| Compound | Symmetry | Functional | Result |
|---|---|---|---|
| SrSn(PO4)2 | #12 | r²SCAN with spin–orbit coupling | valence spin splitting 0.00 meV; valence spin splitting coefficient α 0.00 eV Å; conduction spin splitting 0.00 meV; conduction spin splitting coefficient α 0.00 eV Å |
| CmAsO3 | #11 | r2SCAN | net moment 0.00 μB per formula unit |
| Y2RhAuGa4 | #38 | r2SCAN | colour CIELAB (L*) 77; colour CIELAB (a*) 1; colour CIELAB (b*) 4; colour CIELAB (C*) 5 |
| PbCd3(CO3)4 | #155 | r2SCAN | electrons per atom (filled shells, C 2p) 1.4; band centre from the valence band top (filled shells, C 2p) -6.45 eV; electrons per atom (filled shells, O 2p) 4.9; band centre from the valence band top (filled shells, O 2p) -3.70 eV |